With DFT (PBEsol), we obtain for the Sb_Te defect (6-fold site) in BaO7Te2Zn (Ama2, No. 40) (sublattice concentration 1/8) (remark: doubtful) a net spin moment of the cell of 0.420 μB and a largest spin moment on one atom of 0.042 μB.